Simulation summary

* orthorhombic barium holmium oxide BaHo2O4 (space group Pnma, #62): r2SCAN compression modulus 130 GPa
* hexagonal Mg2SbN (space group P6_3/mmc, #194): r2SCAN+rVV10 compression modulus 82 GPa
* langasite-type Ba3Ga3NbSi2O14: r2SCAN compression modulus 99 GPa
* orthorhombic Co-Ni compound Co3Ni13 (space group Amm2, #38): r2SCAN compression modulus 220 GPa
* LaMg2Bi2 (space group P-3m1): PBEsol compression modulus 45 GPa
* Fe2Ni7 (space group P-31m): r2SCAN compression modulus 207 GPa
* hexagonal Ac-Pt compound AcPt3 (space group P6_3/mmc, #194): r2SCAN compression modulus 160 GPa
* monoclinic ordered TiSn0.25Si0.75 (space group P2_1/m, #11): r2SCAN compression modulus 136 GPa